DFT results

Task: estimate the LC-ωPBE-D3(BJ)/SMD//B3LYP-D4 result for the aqueous cleavage of the Mo-O bond of MoO2(OH)-OMoO2OH (a cluster model of MoO3) by H3PO4 (1 further explicit water, etchant at 1 mol/L, a path on which the metal first binds the new group) (remark: this method missed its lab check; the change with temperature is unreliable; the metal has fewer neighbors than in many solids, so may react far more easily than its film; the metal may hold too few waters; ωB97M-V's barriers on metals are below measured ones; forms with a further bridge, which can be much lower, were left out).
Answer: log10(k_Eyring/s⁻¹) per bond at 80 °C with 1 mol/L etchant 7.5 and log10(k_Eyring/s⁻¹) per bond at 160 °C with 1 mol/L etchant 7.7